Task: estimate the ωB97M-V/SMD//B3LYP-D4 result for the third transition state in the aqueous cleavage of the Si-Si bond of SiH(NH2)2-SiH3 (a cluster model of silicon-rich nitride) by F⁻ (3 further explicit waters, etchant at 1 mol/L, associative path; at this point: H transfer).
Answer: partial charge on the central Si from IAO population analysis 1.63 e and charge of the departing Si atom in the intrinsic atomic orbital basis 0.04 e

Task: estimate the RPBE on r2SCAN geometries result for Mg diffusion via vacancies in IrAl (space group Pm-3m) (replacing iridium, with an iridium-site vacancy as its partner) (remark: not checked against measurements).
Answer: vacancy–solute binding energy, positive for attraction 0.10 eV

Q: What does DD-PBE0 on HSE06 geometries give for Ir_Ga in indium gallium zinc oxide (InGaZnO4) (space group P2/m) (Ga and Zn ordered in rows, charge 0, spin 1, about Cs symmetry, nucleus: Ir with 5 O at 2.02 to 2.10 Å, part of the defect and with the most spin)?
A: The atomic spin population (Voronoi partitioning) is 1.442 electrons.

Q: What does LDA on r2SCAN+rVV10 geometries give for (0001)-oriented wurtzite Al0.67Sc0.33N between shorted (111)-oriented platinum electrodes (8-cation-plane film, zigzag-chain ordered alloy, fcc Pt electrodes strained in-plane to match the film, sharp interfaces, single domain, Nb monolayer in place of the interfacial Pt plane of the top electrode, P directed toward the top interface) (remark: the same calculation in HSE06 missed its lab check; an electrode reconstructed)?
A: The Φ_n (P pointing away from the interface) is 1.49 eV, the Φ_n (P pointing toward the interface) is 1.32 eV, the Φ_p (P pointing away from the interface) is 1.23 eV and the hole barrier height for polarization directed toward the interface is 1.40 eV.

Task: estimate the r2SCAN result for a Ga atom (with a share of the trapped electrons; neighbours O at 1.87, 1.89 and 2.09 Å; nearest metal Zn at 2.47 Å; 1.49 Å from the defect) at an O vacancy (charge 0; the missing O was bonded to 1 In, 2 Ga and 1 Zn; nearest metals Ga at 1.5 Å, Zn at 1.7 Å, Ga at 2.3 Å, In at 2.3 Å and Ga at 3.5 Å) in amorphous In-Ga-Zn oxide (In:Ga:Zn = 1:4:1) (remark: a learned potential made the glass).
Answer: additional s electron count in the atom's sphere compared with its defect-free value 0.13

Task: estimate the PBEsol ΔSCF on r2SCAN+rVV10 geometries result for a surface Co atom (bonded to 9 Co, and to Cl of the adsorbate; 0.1 Å above the adsorbate-free surface's top heavy atom; one of 6 alike) beside the adsorbed product of the step TiCl3* → TiCl2* + Cl* (earlier: TiCl4 dissociates at its bond to Cl) on Co(0001) (clean surface) (surface concentration Γ = 1.19 nm⁻²) (remark: its lab check passed, but had no case like this; its calibration, in a metal, may not carry over; the product may have lower forms; about the mean of a spin-split line).
Answer: binding energy of the Co 2p3/2 photoemission line (zero at the Fermi level, calibrated using one measured line) 778.15 eV

Q: What does r2SCAN+rVV10 give for Mg-substituted Pbca Hf0.5Zr0.5O2 (3.12% of cation sites) carrying both compensating (1.56%) and uncompensated (1.56%) vacancies on the O sublattice (σ = 0, single SQS configuration, Zr16Hf15MgO62)?
A: The effective number of nearest neighbors of Mg is 5.9, the average length of bonds to Mg is 2.135 angstrom, the effective number of nearest neighbors of Hf is 6.7, the average length of bonds to Hf is 2.125 angstrom, the effective number of nearest neighbors of Zr is 6.6 and the average length of bonds to Zr is 2.144 angstrom.

Task: estimate the RPBE//r2SCAN+rVV10 result for the etch step (*O)(*Si)(*SiF)SiF + F(g) → (*O)(*SiF)SiF2 + *Si• (F• breaking the Si-Si back bond; O inserted in one of its back bonds) on dimer-reconstructed Si(100)-(2×1) surface with each dimer atom capped by one F (1.18 nm² supercell) (remark: not checked against measurements; its electronic state is in doubt).
Answer: reaction energy from the separated reactants to the product -4.05 eV

Task: estimate the ωB97X-D3(BJ) result for the ligand-exchange reaction (cod)Pt(CH3)2 + Zn(C2H5)2 → (cod)Pt(C2H5)(CH3) + Zn(C2H5)(CH3) in the gas phase (cod: 1,5-cyclooctadiene).
Answer: interatomic distance R(Pt-C) of the newly created bond in the first product 2.06 angstrom, MBO of the newly formed Pt–C bond in product 1 0.90, Hirshfeld atomic charge of platinum in product 1 0.36 e, length of the newly formed Zn–C bond in the second product 1.94 angstrom, Mayer bond index for the Zn-C bond formed in the second product 1.01 and q(Zn) (Hirshfeld, second product) 0.48 e

Q: What does harmonic transition-state theory on RPBE//rev-vdW-DF2 give for the elementary step Mo((CH3)3CN)2(N(CH3)2)2(ads) → Mo((CH3)3CN)2(CH3NCH2)(N(CH3)2)(ads) + H(ads) on CH3-precovered Mo(321) (5.4 CH3 nm⁻²) (supercell area of 1.67 nm²) (remark: the layer rearranges into a higher form than its reference, and a lower one may exist; an adsorbed state may be short-lived; the barrier may be far too high, as the path may not begin at the reactant's lowest pose; the search may have missed a lower arrangement of the layer; may be too fast, as any rise to the separated fragments isn't counted; the reactant is unbound in this method, so this means little)?
A: The lg(k_fwd/s⁻¹) at 200 °C is -3.9, the lg(k_fwd/s⁻¹) at 300 °C is -1.0 and the lg(k_fwd/s⁻¹) at 400 °C is 1.0.

Task: estimate the B2GP-PLYP-D3(BJ)//ωB97X-D3(BJ) result for the gas-phase dissociative ionization e⁻ + W(CO)5(NMe3) → W(CO)4(NMe3) + CO⁺ + 2 e⁻ (remark: not checked against measurements).
Answer: reaction threshold energy from thermochemistry at 0 K 15.82 eV

Q: What does harmonic transition-state theory on RPBE//rev-vdW-DF2 give for the reaction Al(N(CH3)2)Cl2* → AlCl2* + N(CH3)2* on Al-terminated NiAl(100)?
A: The lg(k_fwd/s⁻¹) at 200 °C is 6.0, the lg(k_fwd/s⁻¹) at 300 °C is 7.4, the lg(k_fwd/s⁻¹) at 400 °C is 8.3, the log10 of the reverse rate coefficient in s⁻¹ per surface site at 300 °C, for unit coverages of the reacting species is 7.7 and the log₁₀ of the surface reaction probability per collision from the gas phase at 300 °C is 0.0.

Q: What does DD-PBE0 on HSE06 geometries give for a nearest-neighbor Mn_Ga–Li_i pair in gallium mononitride (GaN) (charge +1, spin 2, about C1 symmetry, nucleus: Ga with 4 N at 1.89 to 2.01 Å and 1 Li at 2.33 Å, 3.4 Å from the atom with the most spin) (remark: the isotropic part lacks core polarization)?
A: The Fermi contact term for ⁶⁹Ga is 18.5 MHz and the axial hyperfine coupling constant b of ⁶⁹Ga (with A∥ = a + 2b) is 1.02 MHz.

Q: What does HSE06 give for nitrogen vacancy near the Al2SiO5/GaN(0001) interface (3.5-Å depth in GaN relative to interface 2, (000-1) (N-polar) GaN face adjoining Al2SiO5, bonded to 4 Ga atoms) (remark: one site in one model; not converged with the cell's size; an unsure charge correction; this method missed its lab check)?
A: The Fermi level position above the GaN VBM where the stable charge state changes between +3 and +1 is 1.27 eV, the E_C − E_t (+3/+1, GaN) is 1.94 eV, the (+3/+1) charge transition level above the a-Al2SiO5 VBM is 2.22 eV and the trap level (+3/+1) below E_C of a-Al2SiO5 is 3.50 eV.

Task: estimate the HISS result for a nearest-neighbor As_Ge–Bi_Ge pair in germanium (Ge) (N↑ − N↓ equivalent to 1 μB at q = +1 and 0 μB at q = 0) (remark: one charge is never the lowest (negative U); it has rearranged away from the named sites; one vibration describes it poorly; from an extrapolated curve; such barriers missed their lab check, and real ones can be far lower).
Answer: height of the crossing point above the initial-state minimum in the configuration coordinate diagram, electron capture at q = +1 0.01 eV, Marcus barrier for electron capture in charge state +1 0.00 eV and Marcus barrier for hole capture in charge state 0 0.02 eV

Q: What does r2SCAN+rVV10 give for one He atom on free-standing graphene with a divacancy whose 4 rim atoms each carry one H?
A: The zero-point vibrational energy (ZPVE) correction at the penetration transition state, referenced to the free gas is 0.093 eV.